formula & space group & system & functional & result \\
\hline
Al₂S₂IBr & Cm, No. 8 & shear strain of +2.4% between the [010] and [100] directions & HSE06+D3 & calculated lowest direct band-gap energy E_dir 2.846 eV; E_strain 0.278 meV atom⁻¹; shear stress τ 0.127 GPa \\
ZnAg₂Ti & I4/mmm, No. 139 & - & PBEsol & DOS within ~0.2 eV of E_F 0.503 states/eV per atom; Fermi-surface average of v_F 4.099 10⁵ m/s; isotropic shear modulus μ (Hill approximation) 32.74 GPa; Young's modulus E in the Hill approximation 90.55 GPa; unscreened plasma energy averaged over polarisation directions 3.877 eV; ρ_0λ averaged over transport directions 14.78 10⁻¹⁶ Ω m² \\
TiNI & P4/nmm, No. 129 & - & rVV10 & crystal density 5.200 g/cm^3; mean nearest-neighbour (NN) spacing 2.437 Å; lattice parameter along the a axis 3.644 Å; lattice parameter c 9.081 Å; average of the 4 shortest interatomic distances from the Ti site 2.024 Å \\
In₂YCsCl₆ & R3, No. 146 & - & HSE06 & calculated band gap 4.5 eV \\
CuRb₃I₂ & Immm, No. 71 & biaxial ε_∥ = +1.5%, (001) plane & r2SCAN & calculated lowest direct band-gap energy E_dir 2.647 eV \\
TaAs₂ & P1̄, No. 2 & - & HSE06 & volume per atom 18 Å^3/atom \\
Cd₂BeS₃ & P3m1, No. 156 & - & r2SCAN & calculated band gap 1.9 eV \\
VTi₂C₃ & Immm, No. 71 & - & PET-OMat-S (machine-learned potential) & volume per atom 10 Å^3/atom \\
MgS & Pmmn, No. 59 & - & PET-OMAD-S (machine-learned potential) & isotropic shear modulus μ (Hill approximation) 13.70 GPa; Young's modulus E in the Hill approximation 36.89 GPa; Poisson's ratio from the Hill-averaged bulk and shear moduli 0.346; isotropic aggregate V_P 5.500 km s⁻¹; transverse sound velocity v_t of the polycrystalline aggregate 2.667 km s⁻¹; Θ_D (elastic) 308.1 K \\
Ra2ZrSnO6 & Fm-3m & +2% biaxial strain in the (001) plane & PET-MAD-S 1.6 (machine-learned potential) & E_strain 10.67 meV atom⁻¹; mean in-plane stress σ_∥ (positive = tensile) 5.489 GPa \\
CuCa₂Si & Amm2, No. 38 & - & LAK & volume per atom 25 Å^3/atom \\
CaMgTe₂ & P4/mmm, No. 123 & - & GLLB-SC & electron effective mass m* 0.26 m₀ \\